DFT results

PBEsol run on Si: the Si(001) surface with 1 Br, 1 Cl, 1 Si and 1 H added, structure ca708f finished: energy relative to the starting structure = -0.11 eV